According to PBE0, BaMnAs2O8 (C2/m) has a largest on-site spin moment of 2.912 Bohr magnetons.

According to DFT-PBEsol, ScAl2B6 (P6/mmm) has a cell volume per atom of 8.9 Å^3/atom.

At the HISS level, UCo5Si3 (P4/mmm) (+2.25% biaxial strain in the (001) plane, other dimensions held) (remark: doubtful: a control may not isolate what it is meant to, or may not be quite as described) shows an average DOS within approximately ±0.2 eV of the Fermi level of 0.341 states/eV per atom and a largest on-site spin moment of 2.155 Bohr magnetons.

At the DFT-HSE06 level, rock-salt BaO (Fm-3m) shows a calculated direct gap E_g,dir of 3.326 eV. As measured, it has a smallest direct gap of 3.98 eV (NaCl type, single crystal, 2 K, direct gap at X point).